First-principles data

| compound | symmetry | system | functional | remark | result |
|---|---|---|---|---|---|
| aqueous reaction Si(NHSiH3)2(OH)-NHSiH3 + F⁻ (Si–N cleavage, SiN_x cluster model) | - | explicit solvation by 3 further H2O, 1 mol dm⁻³ etchant, by an associative mechanism | ωB97M-V/SMD//B3LYP-D4 | this method missed its lab check | electronic energy of the product complex relative to the separated reactants -55.0 kJ/mol |
| surface V_Ti on TiSi(010) (FeB prototype, Si/Ti termination) | - | without surface reconstruction | DFT (PBEsol) | the same calculation in r2SCAN missed its lab check on pure metals' adatoms; this ideal face wouldn't be stable in equilibrium | migration barrier (along [001]) 1.76 eV; activation energy of diffusion, formation plus migration (along [001], stoichiometric crystal at 300 °C) 2.31 eV; migration barrier (across [001]) 1.74 eV; activation energy of diffusion, formation plus migration (across [001], stoichiometric crystal at 300 °C) 2.30 eV |
| surface-bound Al(CH3CH(CH2)CH3)3I on Al3Ti(110) with aluminum termination | - | - | rev-vdW-DF2 | - | net Bader charge on the adsorbate -0.85 e; work function change on adsorption (one adsorbate per 1.87 nm²) 0.21 eV; highest harmonic wavenumber of the adsorbate 3002 cm-1 |
| bare wurtzite ZnO(10-10) | - | ordered monolayer of the thiol C8H18S (R-SH → RS* + H*, R = octyl, H* on a surface anion), 3.98 × 10¹⁴ molecules/cm², 2 per cell | rev-vdW-DF2 | not checked against measurements | reaction energy per molecule (from the uncoated surface and the gas, negative if favourable) -2.42 eV; reaction energy per area (from the uncoated surface and the gas, negative if favourable) -9.6 eV/nm² |
| Li4La3Ge4 | Immm | r2SCAN-optimized geometry with lattice parameters a < b < c | hybrid DFT (HSE06) | - | product ρλ of resistivity and mean free path (constant mean free path, along a) 23.4 ×10⁻¹⁶ Ω m²; product ρλ of resistivity and mean free path (constant mean free path, along b) 57.5 ×10⁻¹⁶ Ω m²; product ρλ of resistivity and mean free path (constant mean free path, along c) 40.8 ×10⁻¹⁶ Ω m²; product ρλ of resistivity and mean free path (constant mean free path, from the conductivity's mean over directions) 35.5 ×10⁻¹⁶ Ω m² |
| amorphous Al2O3 with 7.2 F atoms/nm² | - | S atom (bonded to H and C, and to Al of the surface) of intact adsorbed EtSH, 0.90 nm⁻² coverage | r2SCAN ΔSCF on r2SCAN+rVV10 geometries | not checked against measurements; one small patch, and a learned potential made the glass; the surface is metastable, as it has a lower form; a bond of the surface opens | core-level S 2p3/2 binding-energy shift (relative to S bonded to H and C in gaseous EtSH) 1.35 eV; initial-state part of the S 2p3/2 shift (relative to S bonded to H and C in gaseous EtSH) 2.39 eV; final-state (screening) part of the S 2p3/2 shift (relative to S bonded to H and C in gaseous EtSH) -1.04 eV |
| gaseous CoF2⁺ | - | quintet, cation of: cobalt difluoride | ωB97X-D3(BJ) | - | Hirshfeld charge on the Co atom 1.18 e; Hirshfeld charge on each F atom -0.09 e; Hirshfeld spin population on the Co atom 3.23; Hirshfeld spin population on each F atom 0.38 |
| bcc tantalum | - | Mg–vacancy pair moving on the Ta sublattice, path: the lowest for long-range travel | RPBE | - | migration barrier 0.74 eV |
| 4H-SiC | P63mc | F on C's site, 4H polytype, charge +2, spin 1/2, on the quasi-cubic site of C, about Cs symmetry, nucleus: C with 4 Si at 1.87 to 1.89 Å, 4.55 Å from the atom with the most spin, mean of 2 alike | hybrid DFT (HSE06) | this charge is never the stable one | principal ¹³C hyperfine value (smallest in size) 16.6 MHz; principal ¹³C hyperfine value (middle in size) 16.8 MHz; principal ¹³C hyperfine value (largest in size) 18.3 MHz; core-polarization part of the isotropic ¹³C hyperfine coupling -0.07 MHz |
| bare Co(0001) | - | reaction Hf(NMe2)4 → Hf(NMe2)3* + NMe2* (Hf(NMe2)4 = tetrakis(dimethylamido)hafnium) at a full inhibitor layer of butanethiol (bound by BuSH → C4H9S* + ½ H2; 6.1 per nm²), less one molecule per cell,, 1.47 nm² cell, gas at 10 Pa | transition-state theory on optB88-vdW//r2SCAN+rVV10 | not checked against measurements; a structure isn't fully relaxed; a surface atom is drawn up, over an unknown barrier; from a constrained structure, not a true saddle; the final products' energy is unknown; with estimated vibrations | log10 of the net rate per site in s⁻¹, ignoring competing reactions (150 °C) -52.8; log10 of the net rate per site in s⁻¹, ignoring competing reactions (250 °C) -43.8; log10 of the net rate per site in s⁻¹, ignoring competing reactions (350 °C) -37.6 |
| first transition state in the aqueous cleavage of the Si-O bond of Si(OH)3-OH by HCl | - | 3 further explicit waters, etchant at 1 mol/L, its parts already together, associative path; at this point: Si-Cl forms and 2 H transfers | B3LYP-D4/C-PCM | - | Si-O distance (bond to the leaving group) 1.744 Å; magnitude of the imaginary frequency 105 cm-1; Si-Cl distance (forming bond) 2.697 Å; angle between the forming bond and the bond to the leaving group 179 degrees |
| reconstructed, initially clean β-Ga2O3(010) slab with 2 Br substituted for each of 0.7 O atoms per nm² | - | surface unit cell of 1.37 nm² | r2SCAN+rVV10 | a rebuilt layer, which a real surface needn't reach | mean Bader charge before the modification (surface Ga bonded to 1 Br of the added atoms) 1.92 e; mean Bader charge after the modification (surface Ga bonded to 1 Br of the added atoms) 1.86 e; mean length of the intact back bonds to O before the modification (surface Ga bonded to 1 Br of the added atoms) 1.964 Å; mean length of the intact back bonds to O after the modification (surface Ga bonded to 1 Br of the added atoms) 1.895 Å |
| nickel monosilicide | Pnma | MnP structure with b < a < c, under uniaxial tensile stress in the [101] direction | DFT (PBEsol) | not checked against measurements; not well converged with the k-mesh, so an early peak may not be real; the crystal gives way abruptly | engineering tensile strain at the peak stress 3.8 % |
| vapor-phase conversion of InCl3 and Al(CH3)3 into In(CH3)Cl2 and Al(CH3)2Cl by exchange of ligands | - | - | PW6B95-D3(BJ)//ωB97X-D3(BJ) | not checked against measurements | reaction enthalpy at 298 K -72.3 kJ/mol |
| reduced-density amorphous InGaZnO4 (ρ = 5.24 g cm⁻³) | - | Zn atom (bonded to 4 O at 1.96 to 2.08 Å), quenched, defect-free, sample ID 2 | DFT (r2SCAN) | such values missed their lab check; a learned potential made the glass | quadrupole coupling C_Q of ⁶⁷Zn 25.7 MHz; field-gradient asymmetry η 0.13 |
| one Y atom on free-standing monolayer h-BN with a single B vacancy | - | where it lands, in a periodic sheet of 71 atoms | HSE06+rVV10 on r2SCAN+rVV10 geometries | - | highest filled level relative to the vacuum (on the atom's side) -5.42 eV; lowest empty level relative to the vacuum (on the atom's side) -1.81 eV |